First-principles data

## Nb1 O6 Ta1 V1 (P-31c)
r2SCAN+U results
largest sphere-integrated spin magnetic moment: 2.02 μ_B